Simulation summary

MgCoB (P4/nmm) by MACE-MPA-0 (machine-learned potential) => bulk modulus 87 GPa
Mg7Pd2Ag (P3m1) by MACE-MPA-0 (machine-learned potential) => bulk modulus 47 GPa
ordered PuSb0.25P0.75 (Pm-3m, cubic) by PET-OMat-S (machine-learned potential) => bulk modulus 68 GPa
Al5CuPtSr (Imm2, orthorhombic) by SevenNet-0 (machine-learned potential) => bulk modulus 82 GPa
ordered Na0.25Li0.75BC (P-6m2, hexagonal) by GAM => bulk modulus 144 GPa
Mg2Pd3Zn (P4/mmm, tetragonal) by DFT-PBEsol => bulk modulus 122 GPa
CuMoRh2 (I4/mmm, tetragonal) by HSE03 => bulk modulus 265 GPa
BiCu4Sn3 (Pmm2, orthorhombic) by MACE-MPA-0 (machine-learned potential) => bulk modulus 66 GPa
MgCoSn (P4/nmm) by MACE-MPA-0 (machine-learned potential) => bulk modulus 71 GPa
Pt2Pd5 (C2/m) by PET-OMAD-S (machine-learned potential) => bulk modulus 224 GPa
CNNbZr (P3m1, trigonal) by hybrid DFT (HSE06) => bulk modulus 279 GPa
ordered Hf0.75Zr0.25MnRhGe (P-43m, cubic) by DFT-PBEsol => bulk modulus 210 GPa
In2PtSc (I4/mmm, tetragonal) by DFT-PBEsol => bulk modulus 85 GPa
AsGa3In3N5 (Cm, monoclinic) by PET-OMat-S (machine-learned potential) => bulk modulus 102 GPa
GeLa8S3Se4 (R-3m, rhombohedral) by PET-OMat-S (machine-learned potential) => bulk modulus 68 GPa
AgF4Sc (P2_1/c, monoclinic) by DFT-PBEsol => bulk modulus 31 GPa
Fe3MnPdPt (Pmm2, orthorhombic) by PET-OMat-S (machine-learned potential) (remark: doubtful: the cell is unstable against strain in DFT) => bulk modulus 254 GPa
Hf4MoWSi4 (P4/m) by DFT-PBEsol => bulk modulus 188 GPa
C7Si6Sn (R3, rhombohedral) by DFT-PBEsol => bulk modulus 207 GPa
Al7P4SbAs2 (P1) by DFT (r2SCAN) => bulk modulus 80 GPa
CoFeNi4Pt4 (P4mm, tetragonal) by PET-OMat-S (machine-learned potential) => bulk modulus 194 GPa
Ni5Pt3Sn8 (C2/m, monoclinic) by PET-OMat-S (machine-learned potential) => bulk modulus 116 GPa
BiO2Sb3Sr8 (Amm2, orthorhombic) by MACE-MPA-0 (machine-learned potential) => bulk modulus 41 GPa
Ga2LaSc (Fm-3m, cubic) by PET-OMat-S (machine-learned potential) => bulk modulus 62 GPa